Calculated properties

We ran Boltzmann transport at a constant relaxation time (r2SCAN's bands fitted to HSE06's, with spin-orbit coupling) on the mercury beryllium telluride HgBeTe2 in I-42d, No. 122 (temperature: 300, bands: hse06, doping: 18) and found that its thermoelectric power from the band structure alone at a hole density of 10¹⁸ cm⁻³ and 300 K is 444 μV K⁻¹, its hole conductivity effective mass at p = 10¹⁸ cm⁻³ and 300 K is 0.45 m₀, its complexity factor N_v*K* at 300 K for hole doping of 10¹⁸ cm⁻³ is 1.8, its maximum p-type power factor at 300 K (τ = 10 fs) is 5.6 μW/(cm K²), its doping-optimized p-type power factor along the most favorable axis at 300 K for a 10 fs scattering time is 5.6 μW/(cm K²) and its p-type power factor anisotropy at 300 K (best-axis peak over worst-axis value at the same doping) is 1.0.